PBE+D3(BJ) gives a neutral Cd vacancy (site 1 of 3) in Cd5ZnO6 [P-3m1] (36-atom cell) (remark: doubtful: the moment doesn't fit the electron count, so bands are partly filled on this k-mesh) a total spin magnetic moment of the cell of 1.804 μB and a largest single-site spin moment (m_max) of 0.222 μB. mBJ predicts that Sb(S) (next to 3 Hg and 1 Zn) in trigonal MgHgZn2S4 [P3m1, No. 156] (1-in-16 replacement) (remark: doubtful: the moment doesn't fit the electron count, so bands are partly filled on this k-mesh) has a total spin magnetic moment of the cell of 0.778 μB and a largest single-site spin moment (m_max) of 0.187 μB. DFT-LDA predicts that v(Zn)^{×} (site 2 of 2) in 4H-ZnS (32 atoms/cell) (remark: doubtful: the moment doesn't fit the electron count, so bands are partly filled on this k-mesh) has a total spin magnetic moment of the cell of 0.571 μB and a largest single-site spin moment (m_max) of 0.104 μB. DFT-LDA predicts that P(S) (site 2 of 2) in monoclinic Li2In2SeS3 [C2, No. 5] (x_P = 8.33%) has a total spin magnetic moment of the cell of 1 μB and a largest single-site spin moment (m_max) of 0.272 μB.